trigonal CaMgTe2 [P3m1, #156], biaxial ε_∥ = +3.6%, (0001) plane
functional: PBE0@PBE
theoretical band gap: 3.29 eV

rhombohedral K4InTaCl12 [R-3m, #166], biaxial ε_∥ = +1.5%, (0001) plane
functional: HSE06@PBE
theoretical band gap: 3.33 eV

inverse spinel MgGa2O4 [Imma], +1.5% uniaxial strain along [001]
functional: DFT-PBE
theoretical band gap: 2.60 eV

B1 ZnO
functional: PBE+U
theoretical band gap: 0.74 eV
measured: ZnO (phase not stated): band gap = 3.35 eV (bulk, listed as optical band gap)

BaPbTiSnO6 [F-43m], +1.2% uniaxial strain along [001]
functional: DFT (LDA)
theoretical band gap: 2.98 eV

cubic ordered Ba0.75Sr0.25O [Pm-3m, #221]
functional: HSE06@PBE
theoretical band gap: 3.63 eV

monoclinic ordered MoS1.25Se0.75 [Cm, #8], biaxial ε_∥ = -1.2%, (100) plane
functional: PBE+D3(BJ)
theoretical band gap: 0.73 eV

MoPt2 [Immm], +4.5% shear strain between [001] and [010]
functional: DFT-PBEsol
theoretical band gap: 0.00 eV